First-principles data

Crystal  Case  Functional  Remark  Potential energy (relative to the slab at rest and the projectile far away) [eV]
(100)-oriented silicon with 10.2 × 10¹⁴ chlorine atoms/cm² added to its bare p(2×2) asymmetric-dimer surface  one impact of a neutral 15 eV Ar atom, incident along the normal, aimed at a point 0.1 Å from the highest atom, which is Cl, on a line that passes 0.10 Å from Cl 1.0 Å above the top and 1.68 Å from Si at the top, slab at 0 K, at the moment of the greatest force on the projectile  r2SCAN  not checked against measurements; one trajectory, not a mean  7.40
β-Si3N4(0001) with 6.0 NH2 and 6.0 NH per nm², after adding 2.7 HCl per nm²  one impact of a neutral 25 eV Ar atom, incident along the normal, on a line that passes 1.67 Å from Cl 1.9 Å above the top and 1.51 Å from H 0.5 Å above the top, slab at 0 K, at the moment of the greatest force on the projectile  PBEsol on r2SCAN geometries  not checked against measurements; one trajectory, not a mean  8.44